Calculated properties

compound & space group & functional & remark & energy of mixing from CsLi3S2 and CsAu3S2 in the P-3m1 structure [meV/atom] \\
\hline
CsLi₂AuS₂ & C2/m & DFT (LDA) & doubtful: it includes the strain energy of another functional's geometry & -73.80 \\